Task: estimate the SOGGA result for TiTaMo₂O₆ (R3, no. 146) (remark: doubtful: it includes the strain energy of another functional's geometry).
Answer: formation energy -2.11 eV per atom

Q: What does PET-MAD-S 1.6 (machine-learned potential) give for HfTeCl₂ (R3m, no. 160)?
A: The formation energy is -1.06 eV per atom.

Experiment gives LiN3 (C2/m) a formation enthalpy of 10.8 kJ/mol (298 K).
Task: estimate the PET-MAD-S 1.6 (machine-learned potential) result for LiN3 (R-3m).
Answer: formation energy -0.21 eV per atom

Task: estimate the MACE-MPA-0 (machine-learned potential) result for MgIr2Sn2 (P-3m1).
Answer: formation energy -0.33 eV per atom

Q: What does MACE-MPA-0 (machine-learned potential) give for InB₄As₂P₃ (R3m, no. 160) (remark: doubtful: it relaxed to a cell whose proportions differ from the given one's by over 8%)?
A: The formation energy is -0.02 eV per atom.

Task: estimate the SevenNet-0 (machine-learned potential) result for Sc₂InC (R-3m, no. 166).
Answer: formation energy -0.61 eV per atom

Q: What does r2SCAN+D3(BJ)-ATM give for SrMoS₄ (I4₁/a, no. 88)?
A: The formation energy is -1.20 eV per atom.

Task: estimate the PET-OMat-S (machine-learned potential) result for RhPdZnGe (P4mm, no. 99).
Answer: formation energy -0.42 eV per atom

Task: estimate the PBEsol result for Y₆CoO₁₂ (R-3, no. 148).
Answer: formation energy -2.97 eV per atom

Q: What does LDA give for Na₂TlTaSe₄ (I-42m, no. 121)?
A: The formation energy is -0.79 eV per atom.

Q: What does LDA give for MgSnHg2S4 (Cm) (remark: doubtful: it includes the strain energy of another functional's geometry)?
A: The formation energy is -0.67 eV per atom.

Task: estimate the r2SCAN+D3(BJ) result for Zr₃Sn₂S₅Se₅ (P3m1, no. 156).
Answer: formation energy -1.24 eV per atom

Task: estimate the PBEsol result for BaMoN₂ (P4/nmm, no. 129).
Answer: formation energy -0.62 eV per atom

Task: estimate the PET-OMat-S (machine-learned potential) result for ScInS3 (R3c).
Answer: formation energy -1.19 eV per atom

Q: What does r2SCAN give for YSbO₃ (R3m, no. 160)?
A: The formation energy is -2.60 eV per atom.

Q: What does PBEsol give for Au₂HgSiS₂Se₂ (C2, no. 5)?
A: The formation energy is -0.21 eV per atom.

Task: estimate the r2SCAN result for AlB₅P₅As (Pm, no. 6).
Answer: formation energy -0.27 eV per atom

Task: estimate the SCAN result for YSc3C2 (R-3m) (remark: doubtful: it includes the strain energy of another functional's geometry).
Answer: formation energy -0.55 eV per atom

Q: What does SOGGA give for Fr2CaH4 (I4/mmm)?
A: The formation energy is -0.31 eV per atom.

Q: What does PET-OMAD-S (machine-learned potential) give for MgAg2PbS4 (P-42m)?
A: The formation energy is -0.41 eV per atom.

Q: What does rVV10 give for HfTi₂Se₆ (P-31m, no. 162)?
A: The formation energy is -1.14 eV per atom.

Q: What does r2SCAN give for InZnF₃ (Pm-3m, no. 221)?
A: The formation energy is -2.25 eV per atom.

Q: What does LDA give for VPd (P2/m) (remark: doubtful: it includes the strain energy of another functional's geometry)?
A: The formation energy is -0.21 eV per atom.

Task: estimate the RPA@PBEsol result for NiFe₂ZnN (P4/mmm, no. 123) (remark: doubtful: it includes the strain energy of another functional's geometry).
Answer: formation energy -0.11 eV per atom